Zr_Si at a Lomer edge dislocation in elemental silicon (No. 227) (Burgers vector 1/2⟨110⟩, line along ⟨110⟩, glide plane (001), core structure: 5/7 ring, one defect per 15.4 Å of line) was studied in DFT-r2SCAN (remark: the crystal between the cell's cores is strongly sheared), where its shortest bond length of Zr at the dislocation core in the 0 charge state equals 2.59 Å, its q_Löwdin(Zr) at the dislocation core, defect charge q = 0 equals 0.62 e, its lowest-energy site to core center distance (q = 0) equals 4.4 Å and its ΔV/V (Voronoi) of its most favorable site in the clean core (q = 0) equals 1.9 %.